At the SCAN level, SnPb2O6 (C2/m) (remark: doubtful: it includes the strain energy of another functional's geometry) shows a mixing enthalpy with respect to C2/m PbO$_2$ and C2/m SnO$_2$ of 3.274 meV atom⁻¹.